First-principles data

We ran rev-vdW-DF2 on Ti3SiC2 (P63/mmc) and found that its energy of formation is -0.91 eV per atom.
We ran DFT (r2SCAN) on AuBe5-type ZrCu$_{5}$ and found that its energy of formation is -0.14 eV per atom.
We ran DFT (r2SCAN) on Cs$_{2}$GeTe$_{3}$O$_{12}$ (#166) and found that its energy of formation is -1.43 eV per atom.
We ran DFT (r2SCAN) on MoRu$_{3}$ (#194) and found that its energy of formation is -0.05 eV per atom.
We ran r2SCAN+U on SrNiO$_{2}$ (#63) and found that its energy of formation is -2.03 eV per atom.
When Sr$_{2}$PtN$_{2}$ (#139) is calculated with r2SCAN+rVV10, the energy of formation is -0.79 eV per atom.
When thortveitite (Sc2Si2O7) (C2/m) is calculated with r2SCAN+rVV10, the energy of formation is -3.49 eV per atom.
We ran DFT (r2SCAN) on YPd (#63) and found that its energy of formation is -0.92 eV per atom. When YPd (phase not stated) is measured, the formation enthalpy is -190 kJ/mol (298 K, high temperature calorimetry).
When Y$_{2}$Ge (#189) is calculated with r2SCAN+rVV10, the energy of formation is -0.81 eV per atom.
When CaMoN$_{3}$ (#12) is calculated with DFT (r2SCAN), the energy of formation is -0.76 eV per atom.
We ran r2SCAN+rVV10 on CuAu2AsSe4 (I-4) and found that its energy of formation is 0.01 eV per atom.
We ran r2SCAN+U on Cu5VO6(AsO4) (P21/c) and found that its energy of formation is -1.26 eV per atom.
When PbSeO4 (P21/c) is calculated with DFT (r2SCAN), the energy of formation is -1.04 eV per atom. Experimentally, it has a formation enthalpy of -1.052 eV/atom (298 K).
We ran DFT (r2SCAN) on CaOs$_{2}$Al$_{10}$ (#63) and found that its energy of formation is -0.44 eV per atom.
We ran HSEsol on ordered MgTe$_{0.8}$S$_{0.2}$ (#119) and found that its energy of formation is -1.10 eV per atom.
We ran DFT (r2SCAN) on GdMnSi (#129) and found that its energy of formation is -0.65 eV per atom.
We ran DFT (r2SCAN) on Ti$_{3}$NiZn$_{2}$ (#99) and found that its energy of formation is -0.27 eV per atom.
When Ba4Au3Ga (Pmm2) is calculated with r2SCAN+rVV10, the energy of formation is -0.65 eV per atom.
When YPdF$_{6}$ (#2) is calculated with r2SCAN+rVV10, the energy of formation is -2.90 eV per atom.
We ran r2SCAN0 on LiDyO$_{2}$ (#62) and found that its energy of formation is -3.22 eV per atom.
We ran DFT (r2SCAN) on Ce$_{2}$Pt$_{6}$Al (#164) and found that its energy of formation is -1.11 eV per atom.
We ran DFT (r2SCAN) on PbLa$_{2}$S$_{4}$ (#122) and found that its energy of formation is -1.97 eV per atom.
When ZnTeO$_{4}$ (#60) is calculated with DFT (r2SCAN), the energy of formation is -1.24 eV per atom.
We ran DFT (r2SCAN) on HfGe$_{2}$ (#63) and found that its energy of formation is -0.48 eV per atom.